First-principles data

According to HSE, a F-on-O substitution in calcium ferrite-type strontium indium oxide (Wyckoff 4c, x = 0.48, y = 0.25, z = 0.28) (remark: further charges may be stable) has a donor level (0/1+) above E$_v$ of 3.46 eV and a donor level (0/1+) below E$_c$ of 0.02 eV.

According to r2SCAN with HSE06 band edges, a native In interstitial in In$_3$AlN$_4$ (space group Cm, no. 8) (remark: further charges may be stable) has a triple donor level (2+/3+) above E$_v$ of 1.30 eV, a triple donor level (2+/3+) below E$_c$ of 0.11 eV, a double donor level (1+/2+) above E$_v$ of 1.36 eV, a double donor level (1+/2+) below E$_c$ of 0.05 eV, a donor level (0/1+) above E$_v$ of 1.40 eV and a donor level (0/1+) below E$_c$ of 0.01 eV.

According to DD-RSH-CAM, an interstitial H atom in beta-NaFeO2-type zinc germanium dinitride has a transition level (1-/1+) above E$_v$ of 3.55 eV and a transition level (1-/1+) below E$_c$ of 0.21 eV.

According to DD-RSH-CAM, a Br-on-S substitution in Bi$_2$AsS$_2$ (space group C2/m, no. 12) (Wyck. 4i, x/a = 0.47, y/b = 0, z/c = 0.76) has a donor level (0/1+) above E$_v$ of 0.55 eV and a donor level (0/1+) below E$_c$ of 0.00 eV.

At the HSE level, N on O's site in Na2Te2O5 (space group C2/c) (site 8f at 0.15 0.5 0.25) (remark: further charges may be stable) shows a transition level (1-/3+) above E$_v$ of 1.17 eV and a transition level (1-/3+) below E$_c$ of 2.92 eV.

At the r2SCAN with HSE06 band edges level, a C monovacancy in wurtzite carborundum shows a double acceptor level (2-/1-) above E$_v$ of 2.72 eV and a double acceptor level (2-/1-) below E$_c$ of 0.44 eV.

At the HSE level, a Ho-on-Ca substitution in CaCuN (space group P4$_2$/mmc, no. 131) (remark: further charges may be stable; 4f levels left out) shows a donor level (0/1+) above E$_v$ of 1.37 eV and a donor level (0/1+) below E$_c$ of 0.01 eV.

According to HSE, Pm on W's site in WSeS (space group P-3m1) (remark: further charges may be stable; 4f levels left out) has an acceptor level (1-/0) above E$_v$ of 0.29 eV and an acceptor level (1-/0) below E$_c$ of 1.10 eV.

At the r2SCAN+rVV10 with HSE06 band edges level, antisite Y on the Au sublattice in YAuS$_2$ (space group R$\bar{3}$m, no. 166) (remark: further charges may be stable) shows a double donor level (1+/2+) above E$_v$ of 1.36 eV, a double donor level (1+/2+) below E$_c$ of 1.40 eV, a donor level (0/1+) above E$_v$ of 1.51 eV and a donor level (0/1+) below E$_c$ of 1.24 eV.

According to HSE, an As-on-Sn substitution in Ba$_3$Sn$_2$ (space group P4$_3$2$_1$2, no. 96) (remark: further charges may be stable) has a transition level (1-/1+) above E$_v$ of 0.71 eV and a transition level (1-/1+) below E$_c$ of 0.04 eV.

At the HSE level, a complex of a Na-on-Cd substitution and a Cd monovacancy in cubic cadmium(II) telluride shows an acceptor level (1-/0) above E$_v$ of 0.14 eV, an acceptor level (1-/0) below E$_c$ of 1.38 eV, a transition level (3-/1-) above E$_v$ of 1.11 eV and a transition level (3-/1-) below E$_c$ of 0.40 eV.

According to HSE, a Na-on-Si substitution in sinoite (disilicon dinitride oxide) has a triple acceptor level (3-/2-) above E$_v$ of 3.03 eV and a triple acceptor level (3-/2-) below E$_c$ of 3.56 eV.